Calculated properties

ωB97X-D3(BJ) gives the gas-phase proton-transfer reaction MoOF4 + H2O2 → MoO(OOH)F3 + HF an entropy change from separated reactants to the transition state on the singlet potential energy surface at 298 K and 1 bar of -158.4 J/(mol K) and a change in zero-point energy on going from the free reactants to the singlet transition state of -3.8 kJ mol⁻¹.
ωB97X-D3(BJ) predicts that the gas-phase abstraction Ti(N(CH3)2)3Cp + CH3 → Ti(CH3NCH2)(N(CH3)2)2Cp + CH4 has an activation entropy at 298 K and 1 bar relative to the separated reactants on the doublet surface of -149.1 J/(mol K) and a ΔE_ZPE (doublet TS minus separated reactants) of -1.2 kJ mol⁻¹.
ωB97X-D3(BJ) gives the gas-phase ligand exchange ScCl3 + Si(CH3)3(N(CH3)2) → Sc(N(CH3)2)Cl2 + SiCl(CH3)3 an entropy change from separated reactants to the transition state on the singlet potential energy surface at 298 K and 1 bar of -204.6 J/(mol K) and a change in zero-point energy on going from the free reactants to the singlet transition state of 7.4 kJ mol⁻¹.
ωB97X-D3(BJ) predicts that the gas-phase ligand exchange RhCl3 + Si(CH3)3(N(CH3)2) → Rh(N(CH3)2)Cl2 + SiCl(CH3)3 (remark: a ground state's spin is unsure) has a ΔS‡(298 K, 1 bar) from separated reactants on the triplet surface of -204.7 J/(mol K) and a zero-point correction to the triplet barrier height measured from the separated reactants of 8.2 kJ mol⁻¹.
ωB97X-D3(BJ) gives the gas-phase ligand exchange NbH3Cp2 + SiH2Cl2 → NbH2Cp2Cl + SiH3Cl an entropy change from separated reactants to the transition state on the singlet potential energy surface at 298 K and 1 bar of -168.0 J/(mol K) and a change in zero-point energy on going from the free reactants to the singlet transition state of 9.0 kJ mol⁻¹.
ωB97X-D3(BJ) predicts that the gas-phase protolysis PtH2(MeCp)(CH3) + H2 → PtH3(MeCp) + CH4 has an entropy change from separated reactants to the transition state on the singlet potential energy surface at 298 K and 1 bar of -111.3 J/(mol K) and a change in zero-point energy on going from the free reactants to the singlet transition state of 6.2 kJ mol⁻¹.
ωB97X-D3(BJ) predicts that the gas-phase proton-transfer reaction TiCl2F2 + HF → TiClF3 + HCl has an entropy change from separated reactants to the transition state on the singlet potential energy surface at 298 K and 1 bar of -138.6 J/(mol K) and a change in zero-point energy on going from the free reactants to the singlet transition state of -3.2 kJ mol⁻¹.
ωB97X-D3(BJ) gives the gas-phase protolysis MoH2(EtCp)2 + N2H4 → MoH2(NH2NH)(EtCp) + EtCpH (EtCpH: 1-ethylcyclopentadiene) an entropy change from separated reactants to the transition state on the singlet potential energy surface at 298 K and 1 bar of -181.8 J/(mol K) and a change in zero-point energy on going from the free reactants to the singlet transition state of -8.7 kJ mol⁻¹.
ωB97X-D3(BJ) gives gas-phase abstraction from Ti(CH3)Cl3 by CH3 to form Ti(CH3)Cl2 and CH3Cl an activation entropy at 298 K and 1 bar relative to the separated reactants on the doublet surface of -114.7 J/(mol K) and a ΔE_ZPE (doublet TS minus separated reactants) of 9.7 kJ mol⁻¹.
ωB97X-D3(BJ) predicts that the gas-phase abstraction Mo((CH3)3CN)2(N(CH3)2)2 + CH3 → Mo((CH3)3CN)2(CH3NCH2)(N(CH3)2) + CH4 has an activation entropy at 298 K and 1 bar relative to the separated reactants on the doublet surface of -147.0 J/(mol K) and a ΔE_ZPE (doublet TS minus separated reactants) of -1.1 kJ mol⁻¹.
ωB97X-D3(BJ) predicts that the homogeneous gas-phase step Pt(2,4-pentanedionate)2 + NH2 ⟶ Pt(CH3C(O)CHC(CH2)O)(2,4-pentanedionate) + NH3 (acac: acetylacetonate) has an activation entropy at 298 K and 1 bar relative to the separated reactants on the doublet surface of -130.0 J/(mol K) and a ΔE_ZPE (doublet TS minus separated reactants) of -1.8 kJ mol⁻¹.
ωB97X-D3(BJ) gives the gas-phase abstraction Rh(MeCp)(chd) + OH → Rh(cyclo[CH2CHCHCHCHCH])(MeCp) + H2O (chd: 1,3-cyclohexadiene) an activation entropy at 298 K and 1 bar relative to the separated reactants on the doublet surface of -148.5 J/(mol K) and a ΔE_ZPE (doublet TS minus separated reactants) of -2.7 kJ mol⁻¹.
ωB97X-D3(BJ) gives the gas-phase ligand-exchange reaction Nb(C2H5)F4 + Zn(C2H5)2 → Nb(C2H5)2F3 + Zn(C2H5)F an entropy change from separated reactants to the transition state on the singlet potential energy surface at 298 K and 1 bar of -192.2 J/(mol K) and a change in zero-point energy on going from the free reactants to the singlet transition state of 1.2 kJ mol⁻¹.
ωB97X-D3(BJ) gives gas-phase abstraction from TaF5 by GeH3 to form TaF4 and GeH3F an activation entropy at 298 K and 1 bar relative to the separated reactants on the doublet surface of -144.3 J/(mol K) and a ΔE_ZPE (doublet TS minus separated reactants) of 7.1 kJ mol⁻¹.
ωB97X-D3(BJ) predicts that the gas-phase ligand exchange WH2Cp2 + Al(C2H5)3 → WH(C2H5)Cp2 + AlH(C2H5)2 has an entropy change from separated reactants to the transition state on the singlet potential energy surface at 298 K and 1 bar of -206.1 J/(mol K) and a change in zero-point energy on going from the free reactants to the singlet transition state of 5.5 kJ mol⁻¹.
ωB97X-D3(BJ) predicts that the gas-phase protolysis TaH3Cp2 + CH3C(O)OH → TaH3(CH3C(O)O)Cp + CpH has an entropy change from separated reactants to the transition state on the singlet potential energy surface at 298 K and 1 bar of -155.5 J/(mol K) and a change in zero-point energy on going from the free reactants to the singlet transition state of -14.5 kJ mol⁻¹.
ωB97X-D3(BJ) gives the gas-phase oxidative addition of CH3CH2I to Mo(CH2CHCHCH2)2 to form Mo(CH2CHCHCH2)2(C2H5)I an entropy change from separated reactants to the transition state on the singlet potential energy surface at 298 K and 1 bar of -201.6 J/(mol K) and a change in zero-point energy on going from the free reactants to the singlet transition state of 6.0 kJ mol⁻¹.
ωB97X-D3(BJ) gives the gas-phase protolysis W(OH)3F3 + H2O → W(OH)4F2 + HF an entropy change from separated reactants to the transition state on the singlet potential energy surface at 298 K and 1 bar of -160.1 J/(mol K) and a change in zero-point energy on going from the free reactants to the singlet transition state of 10.9 kJ mol⁻¹.